Compound & System & Theory & Remark & Stiffness tensor element c44 [GPa] & Stiffness tensor element c55 [GPa] & Stiffness tensor element c66 [GPa] \\
\hline
polar orthorhombic (Pca21) ZrO2 with Y on 6.25% of the cation sites and Nb on 6.25% of the cation sites & (001) film at -2% biaxial strain, one quasi-random Zr28Y2Nb2O64 cell, single domain, axis 1 the long one and 3 along the polarization as counted from fluorite & DFT-PBEsol & not checked against measurements & 81 & 91 & 135 \\